Calculated properties

[transition-state theory on optB88-vdW//r2SCAN+rVV10] clean TiN(100), reaction [C6H6N]* + WOCl4 → Cl* + [C6H6N]WOCl3 at a full inhibitor layer of aniline (bound by aniline → C6H6N* + ½ H2; 4.5 per nm²), 10 Pa gas pressure, 1.78 nm² cell (remark: not checked against measurements; from a constrained structure, not a true saddle; in the adsorbed product the ligand only bridges to the surface; other bonds change too; the top may be a constrained point on the way into the layer; with estimated vibrations): log10 of the reverse rate constant in s⁻¹ (400 °C) = 4.5
[transition-state theory on optB88-vdW//r2SCAN+rVV10] clean (111) facet of Cu, reaction C3H4F3S* → C3H4F3* + S* at a full inhibitor layer of CF3C2H4SH (bound by CF3C2H4SH → C3H4SF3* + ½ H2; 6.1 per nm²), cell footprint 1.48 nm² (remark: r2SCAN+rVV10 missed its lab check on layers' densities and losses; a structure isn't fully relaxed; the products may lie far above their lowest places; with estimated vibrations): log10 of the reverse rate constant in s⁻¹ (250 °C) = 11.0
[transition-state theory on optB88-vdW//r2SCAN+rVV10] (2×1)-O/W(110) with 1/2 ML of O at 3-fold sites, reaction Hf(NMe2)4 → C8H23HfN4* + H* (by C-H scission, on the surface's metal atoms; Hf(NMe2)4 = tetrakis(dimethylamido)hafnium) at a full inhibitor layer of butanethiol (bound by BuSH → C4H9S* + ½ H2; 5.3 per nm²), less one molecule per cell,, 10 Pa gas pressure, 1.70 nm² cell (remark: not checked against measurements; a product has no bond to the surface, and might desorb; the reference layer relaxed to a lower form; with estimated vibrations): log10 of the reverse rate constant in s⁻¹ (250 °C) = 3.2
[transition-state theory on rev-vdW-DF2//r2SCAN+rVV10] clean (0001) facet of Ru, reaction RuO4 → RuO3* + O* at a full inhibitor layer of butanoic acid (bound by nPrCOOH → C4H7O2* + ½ H2; 6.3 per nm²), less one molecule per cell,, 10 Pa gas pressure, 1.57 nm² cell (remark: not checked against measurements; from a constrained structure, not a true saddle; the inhibitors move aside, over an unknown barrier; the rate leaves out the wait in a deeper state, so may be far too fast; the top may be a constrained point on the way into the layer; with estimated vibrations): log10 of the reverse rate constant in s⁻¹ (250 °C) = -29.5, log10 of the reaction probability per collision (250 °C) = -5.1
[transition-state theory on rev-vdW-DF2//r2SCAN+rVV10] amorphous HfO2 film surface with an areal OH density of 6.7/nm², reaction [C6H6O3P]* + HfCl4 → Cl* + [C6H6O3P]HfCl3* at a full inhibitor layer of phenylphosphonic acid (bound by PhPO3H2 + OH* → PC6H5O3* + H* + H2O; 3.3 per nm²), 10 Pa gas pressure, 1.19 nm² cell (remark: not checked against measurements; from a constrained structure, not a true saddle; in the adsorbed product the ligand only bridges to the surface; one patch of a glass that a learned potential made; the top may be a constrained point on the way into the layer; the top of the way in, as none of the reaction's own was located; with estimated vibrations): log10 of the reverse rate constant in s⁻¹ (250 °C) = 5.3
[transition-state theory on r2SCAN+rVV10] clean (110) facet of Mo, reaction MoF6 → MoF4* + F* + F* at a full inhibitor layer of acetic acid (bound by AcOH → C2H3O* + O* + ½ H2; 3.9 per nm²), less one molecule per cell,, 10 Pa gas pressure, 1.54 nm² cell (remark: not checked against measurements; from a constrained structure, not a true saddle; other bonds change too; with estimated vibrations): log10 of the reverse rate constant in s⁻¹ (400 °C) = 11.6, log10 of the reaction probability per collision (400 °C) = 0.0